| compound | space group | case | functional | nearest-neighbour distance d_NN of Ca (neighbour: P), charge 0 [Å] | Ca dopant offset from the lattice site at q = 0 [Å] | nearest-neighbour distance d_NN of Ca (neighbour: P), charge -1 [Å] | Ca dopant offset from the lattice site at q = -1 [Å] |
|---|---|---|---|---|---|---|---|
| ordered Ga0.75Al0.25P | P-43m | Ca atom occupying a Ga lattice site (Ca(Ga)), atomically ordered alloy | DD-RSH-CAM | 2.67 | 0.34 | 2.65 | 0.04 |